Calculated properties

crystal; system; theory; remark; defect density required to reduce the lattice thermal conductivity by 10% at room temperature [per cm³]; defect density required to reduce the lattice thermal conductivity by 50% at room temperature [per cm³]
β-silicon carbide; Cl-for-C substitution, charge +1, no free-carrier scattering; HSE06 (partly with r2SCAN force constants) + T-matrix and Boltzmann transport; "the same calculation in r2SCAN missed its lab check on dopants that give free carriers; the defect's scattering is probably a little low; may not be converged in the phonon mesh; from a small supercell, whose images affect the defect strongly"; 3.2e+18; 7.1e+19